Crystal & Space group & System & Theory & Remark & Result \\
\hline
TiNiZnIn & F$\bar{4}$3m, cubic & - & WC & without LO-TO splitting & highest Γ-point phonon frequency 220 cm-1 \\
TiWCN & P3 & - & BEEF-vdW & - & D(E) averaged from about 0.4 eV below to about 0.4 eV above E$_F$ 0.354 states/eV per atom \\
Mo2AsP2 & Cm & - & r2SCAN & - & average volume per atom 16.3 Å³/atom \\
Nb5Ni & - & (010) film, about 13 Å thick ({110} on the underlying cubic axes), with Ti for the outermost Nb & PBEsol & - & work function 4.51 eV \\
TiWRu$_3$Co$_3$ & P4mm, tetragonal & - & r2SCAN & - & D(E) averaged from about 0.4 eV below to about 0.4 eV above E$_F$ 1.043 states/eV per atom \\
(110) Sr$_2$Mn$_2$SnO$_8$ surface & C2/m, monoclinic & 10.4 Å thick film & PBEsol & - & IP 4.14 eV \\
InAl3N3P & Pm & - & HSEsol & - & calculated maximum gap around the Fermi energy 0.629 eV; calculated gap between the highest occupied and lowest unoccupied levels 0.629 eV \\
Ru$_6$Pt & R$\bar{3}$m, rhombohedral & - & PBEsol & - & c$_{33}$ 643.3 GPa; c$_{44}$ 165.1 GPa; polycrystalline Poisson's ratio ν (Hill average) 0.259; longitudinal wave velocity of the polycrystalline aggregate 6.481 km s⁻¹; shear sound speed (polycrystalline) 3.698 km s⁻¹; Debye temperature (elastic) 512.5 K \\
Ga$_5$N$_2$As$_2$Sb & R3m, rhombohedral & - & LDA & - & calculated gap between the highest occupied and lowest unoccupied levels 0.000 eV \\
A15 Cr$_3$Rh & - & Ru at the Rh position ($\mathrm{Ru_{Rh}}$), 1 out of 8 & r2SCAN & - & unit cell dimension a 4.594 Å; mean distance between the dopant and its 12 nearest neighbours 2.552 Å; change in average atomic volume 0.028 % \\
Pt$_3$Ni$_2$CuAl$_6$ & Cmmm, orthorhombic & neutral Al-on-Ni antisite defect ($\mathrm{Al_{Ni}}$), supercell size: 24 atoms, reference: pure elements & PBEsol & - & defect formation enthalpy ΔH$_f$ 1.44 eV \\
Ti$_5$Nb$_5$Mo$_2$ & C2/m, monoclinic & neutral Ti-on-Nb antisite defect ($\mathrm{Ti_{Nb}}$) (next to 4 Nb and 10 Ti), supercell size: 36 atoms, reference: pure elements & PBEsol & - & defect formation enthalpy ΔH$_f$ 0.10 eV \\
(11$\bar{2}$0) Hf$_2$CSb surface & R$\bar{3}$m, rhombohedral & 5.1 Å thick film & HSE06 & - & work function 4.16 eV \\
(110) Au$_8$Ga$_2$Sb surface & C2/m, monoclinic & 3.7 Å thick film & BEEF-vdW & - & D(E) averaged from about 0.2 eV below to about 0.2 eV above E$_F$ 0.326 states/eV per atom \\
YAlGeO$_5$ & Pbam, orthorhombic & - & rev-vdW-DF2 & - & calculated maximum gap around the Fermi energy 4.135 eV; calculated gap between the highest occupied and lowest unoccupied levels 4.135 eV \\
Rb2ZrBr3Cl3 & Fmm2 & - & LDA & doubtful: it includes the strain energy of another functional's geometry & ΔE$_f$ -2.02 eV/atom \\
(11$\bar{2}$0) KZnP surface & P6$_3$/mmc, hexagonal & 8.1 Å thick film & r2SCAN & - & surface energy 0.58 J m-2 \\
NiRh$_2$S$_4$ & I4$_1$/amd, tetragonal & Bi at the Ni position ($\mathrm{Bi_{Ni}}$), 1 out of 4 & LDA & doubtful: it includes the strain energy of another functional's geometry & ΔE$_{sub}$ 2.13 eV \\
BeHgS$_2$ & I$\bar{4}$2d, tetragonal & - & r2SCAN+D3(BJ) & - & calculated bandgap 1.94 eV \\
CsTcCl$_6$ & R$\bar{3}$m, rhombohedral & Ba at the Cs position ($\mathrm{Ba_{Cs}}$), 1 out of 4 & PBEsol & doubtful: the average over energy may be far from the value at the Fermi level itself, and can even change the other way & D(E) averaged from about 0.4 eV below to about 0.4 eV above E$_F$ 0.858 states/eV per atom \\
LaSeO$_3$F & P$\bar{1}$, triclinic & - & PBEsol & - & bulk modulus 38 GPa \\
SnGe$_{13}$C$_2$ & Cm, monoclinic & neutral vacancy on the C sublattice ($\mathrm{V_{C}}$) (site 1 of 2), 48-atom supercell & HSE06 & - & D(E) averaged from about 0.4 eV below to about 0.4 eV above E$_F$ 0.137 states/eV per atom \\
TiSn3S8 & P2/m & sheet, 1 layer & r2SCAN & - & electron affinity (EA) 5.94 eV \\
La$_3$Pd$_2$CuAl$_3$ & P31m, trigonal & Y at the La position ($\mathrm{Y_{La}}$), 1 out of 9 & r2SCAN & - & D(E) averaged from about 0.4 eV below to about 0.4 eV above E$_F$ 0.497 states/eV per atom \\